bare cubic TaN(100), distorted versus methylated amorphous SiO2 (a model of SiOCH), with 2.8 Si-CH3 and 1.4 OH per nm², initial uptake of bis(ethylcyclopentadienyl)ruthenium with no inhibitor, p$_{precursor}$ = 10 Pa by transition-state theory on r2SCAN+rVV10 (no better than guessing on published processes) (remark: this method missed its lab check on sticking probabilities; first steps on ideal surfaces, not a film's selectivity; one patch of a glass that a learned potential made; the limits are for a further step that takes 1 s or no time; the slab may have a lower form; this approach missed its lab check on selectivity; uptake on SiOCH may be too high; uptake on TaN(100) may be too high) => lower-bound log₁₀ uptake-rate ratio, TaN(100)/SiOCH, at 150 °C 16.7, upper limit of log10 of the uptake rate on TaN(100) over that on SiOCH at 150 °C 20.6